Calculated properties

| formula | space group | case | theory | remark | result |
|---|---|---|---|---|---|
| ScInS3 | - | neutral Sc monovacancy (V_Sc) in a sheet, 20-atom simulation cell | HSE12 | doubtful: the cell, or its vacuum, may be too small for this result | calculated widest gap in the density of states around EF 2.073 eV; calculated energy gap between occupied and unoccupied states 2.073 eV; max. atomic spin moment ms 0.390 μB |
| Zr2ZnSi | Amm2, No. 38 | - | PET-OMat-S (machine-learned potential) | - | frequency of the lowest Γ-point optical mode (negative values denote imaginary frequencies) 129.2 1/cm |
| IrCoGe2 | Fm-3m, No. 225 | - | PET-OMat-S (machine-learned potential) | - | bulk modulus B0 159 GPa |
| BaPtIrGe2 | I-4m2, No. 119 | neutral Ba monovacancy (V_Ba), 25-atom simulation cell | r²SCAN+SOC | - | near-Fermi-level density of states (DOS, window half-width ≈ 0.4 eV) 0.304 states/eV per atom |
| ordered Ga0.5Al0.5Te0.5S0.5 | P3m1, No. 156 | Bi replacing Te (Bi_Te), on 1 of 9 sublattice sites | BEEF-vdW | doubtful: the moment doesn't fit the electron count, so bands are partly filled on this k-mesh | calculated widest gap in the density of states around EF 0.371 eV; calculated energy gap between occupied and unoccupied states 0.000 eV |
| ordered PtS0.5Te1.5 | - | neutral Pt monovacancy (V_Pt) (next to 1 S and 5 Te) in a sheet, 36-atom simulation cell | sX-LDA | doubtful: the cell, or its vacuum, may be too small for this result | calculated widest gap in the density of states around EF 0.857 eV; calculated energy gap between occupied and unoccupied states 0.857 eV |
| Ni2PdSn4 | P1, No. 1 | - | HSE06 hybrid DFT | - | near-Fermi-level density of states (DOS, window half-width ≈ 0.4 eV) 0.325 states/eV per atom |
| Li7NbO6 | R3, No. 146 | - | revTPSS | - | calculated widest gap in the density of states around EF 3.904 eV; calculated energy gap between occupied and unoccupied states 3.904 eV |
| BaAl2Si2 | I4/mmm | (101) surface, 12.0 Å film | r2SCAN meta-GGA | - | vacuum work function 4.22 eV |
| ZrTi3Pt4Si4 | Pm | Ta substituting for Ti (site 1 of 3), 1 in 6 | HSE06 hybrid DFT | doubtful: it includes the strain energy of another functional's geometry | energy of substitution 0.79 eV |
| TiTaMo2 | P4/mmm, No. 123 | vanadium replacing Ta, on 1 of 8 sublattice sites | r²SCAN+SOC | - | energy of substitution 0.26 eV |
| In2Al5Sb7 | Imm2, No. 44 | neutral Al on the In site (Al_In), 28-atom simulation cell | HSE06 hybrid DFT | - | calculated widest gap in the density of states around EF 1.627 eV; calculated energy gap between occupied and unoccupied states 1.627 eV |
| Ti5TaIr2 | P-4m2 | Ni substituting for Ir, 1 in 8 | HSE06 hybrid DFT | - | near-Fermi-level density of states (DOS, window half-width ≈ 0.4 eV) 0.779 states/eV per atom |
| TiNb3B4 | Pmm2, No. 25 | Ga replacing B (Ga_B) (site 4 of 4), on 1 of 16 sublattice sites | HSE06 hybrid DFT | - | near-Fermi-level density of states (DOS, window half-width ≈ 0.4 eV) 0.228 states/eV per atom |
| PtAg3 | Pm-3m, No. 221 | Sb replacing Ag (Sb_Ag), on 1 of 24 sublattice sites | r2SCAN meta-GGA | - | ⟨dNN⟩ (dopant site, 12-fold coordination) 2.892 angstrom; ΔV/V (per-atom volumes) 0.779 % |
| V2Se3 | P-1, No. 2 | (010) surface, 13.2 Å slab | DFT (PBEsol) | not the ground state | net spin moment 0.19 μ_B/atom |